Computed values

We ran DFT-r2SCAN on AgAuSn2 in R3m and found that its ratio of absorption cross-section to particle volume for a small sphere suspended in water at wavelengths of 400 to 700 nm is 13 μm²/μm³ and its ratio of absorption cross-section to particle volume for a small sphere suspended in water at wavelengths of 700 to 1350 nm is 2.3 μm²/μm³. When Sc₄CSb₂ in I4/mmm is calculated with DFT-r2SCAN, the ratio of absorption cross-section to particle volume for a small sphere suspended in water at wavelengths of 400 to 700 nm is 12 μm²/μm³ and the ratio of absorption cross-section to particle volume for a small sphere suspended in water at wavelengths of 700 to 1350 nm is 10 μm²/μm³. When CdIn2Te4 in I-42m is calculated with r²SCAN+rVV10 shifted to the HSE06 gap, the calculated energy difference ΔE (absorption onset minus band gap) is 0.09 eV, the photon energy at which the direct absorption coefficient reaches 10 μm⁻¹ is 2.41 eV, the 589 nm absorption coefficient due to k-conserving transitions is 5.3 per μm and the ideal PCE at 0.5 μm absorber thickness (direct transitions only) is 29.8 %. We ran DFT-r2SCAN on RhIr₃Al₄ in I4/mmm and found that its L* (CIELAB colour) is 72, its a* value is 2, its b* value is 5 and its CIELAB chroma C* is 5. We ran DFT-HSE06 on Fr3O4At in Imm2 and found that its calculated bandgap is 3.01 eV. When Pd₂PtZn₄ in Cmmm is calculated with DFT-r2SCAN, the closest Pd–Zn contact distance is 2.59 Å and the closest Pt–Zn contact distance is 2.59 Å. We ran DFT-r2SCAN on Ca₃YNi₈ in R3m and found that its C11 is 169 GPa, its C12 is 78.3 GPa, its C13 is 73.7 GPa, its C33 is 174 GPa, its C44 is 38.8 GPa and its C14 is -8.1 GPa. We ran r²SCAN+rVV10 on AgCuTiTe₃ in C2/m and found that its CBM effective mass is 1.10 m0.